First-principles data

With r²SCAN, we obtain for Al diffusion along the (21-31) twin boundary in hcp Ru (remark: this method missed its lab check) a vacancy-mediated migration barrier of substitutional Al on Ru sites along [$\bar{1}$2$\bar{1}$$\bar{3}$], as an Al–vacancy pair of 1.78 eV, a migration barrier of the pair of substitutional Al and a vacancy on Ru sites (in the plane, perpendicular to [-12-1-3]) of 1.78 eV, an activation energy for migration of the Al interstitial or interstitialcy along [$\bar{1}$2$\bar{1}$$\bar{3}$] of 1.46 eV and a migration barrier of the Al interstitial or interstitialcy (in the plane, perpendicular to [-12-1-3]) of 1.98 eV.